Simulation summary

compound  method  remark  segregation energy from its most stable site in bulk Ir (negative if bound) [eV]
Cu grain-boundary diffusion in fcc Ir along the Σ5 (310)[001] symmetric tilt boundary  DFT-r2SCAN  this method missed its lab check  -0.25